rev-vdW-DF2//r2SCAN+rVV10 run on HF-exposed hydroxylated m-ZrO2(-111) (starting surface 4.5 bridging OH/nm², HF uptake 6.0 per nm²), lateral cell area of 1.33 nm² (remark: a rebuilt layer, which a real surface needn't reach) finished: vacuum-level shift ΔE_vac from the unmodified surface, with the slab-interior potential as reference = 0.20 eV
r2SCAN+rVV10 run on germanium (100) surface, initially bare with p(2×2) buckled dimers, after adsorption of 0.8 × 10¹⁴ HCl molecules/cm², lateral cell area of 1.28 nm² (remark: this method missed its lab check on level shifts) finished: vacuum-level shift ΔE_vac from the unmodified surface, with the slab-interior potential as reference = 0.28 eV